Simulation summary

Compound; Symmetry; Method; Mean surface energy of the equilibrium shape, from slabs that a learned potential relaxed and DFT didn't [J/m²]; Share of the equilibrium shape on its main form of face, from slabs that a learned potential relaxed and DFT didn't [%]; Flatness of the equilibrium shape, from slabs that a learned potential relaxed and DFT didn't; Elongation of the equilibrium shape, from slabs that a learned potential relaxed and DFT didn't; Sphericity of the equilibrium shape, from slabs that a learned potential relaxed and DFT didn't
CuInMg; P-62m; a learned potential, on slabs that it relaxed and DFT didn't; 0.92; 66; 1.3; 1; 0.94
CF4MgZr2; P-3m1; a learned potential, on slabs that it relaxed and DFT didn't; 0.27; 85; 11.54; 1; 0.40
Al4Ca; I4/mmm; a learned potential, on slabs that it relaxed and DFT didn't; 0.88; 54; 1; 1.09; 0.94